Computed values

We ran PW91 on an atomically thin sheet of germanium monophosphide (biaxially strained in plane by -1.2%) and found that its electron band mass is 0.28 m0.

We ran r2SCAN+D3(BJ) on rhombohedral Cs4CdAsP (space group No. 160) and found that its electron band mass is 0.30 m0.

When rhombohedral LaYScAlO6 (space group No. 146) ((10-10) biaxial strain, ε∥ = +2.4%, ε⊥ = 0) is calculated with DFT (PBE) (remark: doubtful), the electron band mass is 4.42 m0.

We ran DFT (r2SCAN) on rhombohedral LiBiTi2O6 (space group No. 146) (under biaxial strain of +1% in the (0001) plane) (remark: doubtful) and found that its electron band mass is 1.69 m0.

When monoclinic ordered Ge0.25Si0.75O2 (space group No. 5) is calculated with WC, the electron band mass is 0.64 m0.

We ran DFT (PBE) on double perovskite cesium sodium scandium chloride (remark: doubtful) and found that its electron band mass is 3.47 m0.

We ran DFT (PBEsol) on rhombohedral ordered Si1.5Ge1.5N4 (space group No. 146) and found that its electron band mass is 0.35 m0.

When SrMg2N2 (space group P4mm) (-1.5% uniaxial strain along [100]) is calculated with DFT (PBEsol), the electron band mass is 0.23 m0.

We ran PW91 on Sn3SSe5 (space group P3m1) and found that its electron band mass is 0.29 m0.

We ran vdW-DF-cx on cubic zinc aluminum sulfide (space group No. 227) and found that its electron band mass is 0.40 m0.

We ran DFT (PBEsol) on KYTi2O6 (space group Amm2) (on the lattice of KYHf2O6) and found that its electron band mass is 3.33 m0.

We ran DFT (PBE) on tetragonal Pb2TiSnO6 (space group No. 107) (at p = 6 GPa) and found that its electron band mass is 0.32 m0.

We ran rVV10 on rhombohedral MoAsF (space group No. 160) (uniaxial [1-100] strain of +0.75%) (remark: doubtful) and found that its electron band mass is 1.01 m0.

When rhombohedral GaAlO3 (space group No. 167) (constrained to the InAlO3 lattice) is calculated with PBE+D3, the electron band mass is 0.24 m0.

We ran DFT (PBEsol) on orthorhombic Ba2SrTi3O9 (space group No. 65) ((001) biaxial strain, ε∥ = +2%, ε⊥ = 0) and found that its electron band mass is 0.59 m0.

When InVC2 (space group P63mc) is calculated with DFT (PBE), the electron band mass is 0.76 m0.

We ran DFT (PBEsol) on orthorhombic In2AlN3 (space group No. 36) ((100) biaxial strain, ε∥ = +2.25%, ε⊥ = 0) and found that its electron band mass is 0.08 m0.

When orthorhombic ordered Ge0.5Si0.5O2 (space group No. 65) is calculated with DFT (r2SCAN), the electron band mass is 0.36 m0.

We ran DFT (PBEsol) on rhombohedral Ti2Pd2AlP (space group No. 160) and found that its electron band mass is 1.73 m0.

We ran DFT (PBEsol) on tetragonal BaO2 (space group I4/mmm) (+2% uniaxial strain along [100], other dimensions held) and found that its electron band mass is 0.57 m0.

When SiO2 (amorphous) is measured, the electron mass is 0.5 m_e (film, tunnelling effective mass, thermally grown thin oxide, Fowler-Nordheim tunnelling). We ran DFT (PBE) on orthorhombic tridymite (silicon dioxide) (space group No. 20) (uniaxial [010] strain of +1%) and found that its electron band mass is 0.55 m0.

We ran TASK on β-strontium carbodiimide and found that its electron band mass is 0.83 m0.

When cubic perovskite KNiF3 (space group Pm-3m) (-2.4% uniaxial strain along [110]) is calculated with PBE+U (remark: doubtful), the electron band mass is 2.33 m0.

We ran optB88-vdW on LiCuHBr (space group P3m1) and found that its electron band mass is 0.34 m0.